First-principles data

1. FeGaGe in Fddd, orthorhombic: DFT (PBE) lattice constant a 5.032 Å, lattice constant b 8.676 Å, lattice constant c 15.97 Å
2. ScCo6InN2 in P4/mmm, -2% biaxial strain in the (001) plane: DFT (PBEsol) lattice constant a 3.709 Å, lattice constant c 7.706 Å, density 8.482 g/cm³, mean distance to the nearest neighbour 2.022 Å, shortest distance from Co to its first shell of neighbours 1.854 Å, longest distance from Co to its first shell of neighbours 1.944 Å
3. AgSe in F-43m, cubic: DFT (PBE) lattice constant a 5.965 Å, density 5.846 g/cm³, mean distance to the nearest neighbour 2.583 Å
4. Ga2PAs in Cm, +1.5% uniaxial strain along [100]: DFT (PBEsol) lattice constant a 14.78 Å, lattice constant b 3.903 Å, lattice constant c 9.309 Å, density 4.734 g/cm³, mean distance to the nearest neighbour 2.383 Å, shortest distance from P to its first shell of neighbours 2.361 Å